DFT results

crystal, space group, method, remark, computed band gap [eV]
Cd₃(PO₄)₂, P2₁/c, HSE06, -, 4.29
In₅Se₈, F-43m, r²SCAN+rVV10, -, 0.00
SrSc₂O₄, Cmcm, HSE06, -, 4.47
Cs₂SnSe₃, C2/m, HSE06, -, 2.81
NaZn₂AlS₄, Pmn2₁, DD-r²SCANH with spin-orbit coupling, -, 4.67
Nd₃NSe₃, Pnma, HSE06, 4f levels left out, 1.79
KInBr₄, Pnna, r²SCANh, -, 4.17
Ru₃Ir, P6₃/mmc, r²SCAN, -, 0.00
RbTiTaO₅, Pnma, G0W0 with spin-orbit coupling, -, 5.36
Zr3IrN, Cmcm, r²SCAN+rVV10, -, 0.00
SrAlGeF, P4/nmm, HSE06, -, 0.00
RaSrDy4O8, Pmc21, PBE0, 4f levels left out, 5.77
Mg2CdSeS2, P3m1, HSE06, -, 1.94
LiErO2, P21/c, HSE06, 4f levels left out, 5.81
Ca₃Nb₂O₈, R-3m, HSE06, -, 5.76
Ge₃P₄, P-43m, r²SCANh, -, 0.86